Simulation summary

compound, symmetry, method, enthalpy of formation [eV/atom]
Cu21OTe16, Pm, PBEsol, -0.05
BaZnOS, Cmcm, r²SCANh, -2.08
CsXeF5, Pnma, r²SCAN+rVV10, -1.51
CdSiSb2, I-42d, r²SCAN+rVV10, 0.04
Dy4MgScAlZrO12, P-1, r²SCAN+rVV10, -3.76
PdCd, P63/mmc, r2SCAN, -0.31
ThMg3Ru4, R-3m, r2SCAN, -0.07
Ba3CaMg5Bi6, P31m, r²SCANh, -0.89
Sr5CaSn2Se4S4, Cm, r²SCAN+rVV10, -1.94
Lu2PtTe, R-3m, r2SCAN, -1.34
In2AsP, P-4m2, r²SCAN+rVV10, -0.35
Ta3W4GeSi13, C2, r²SCAN+rVV10, -0.32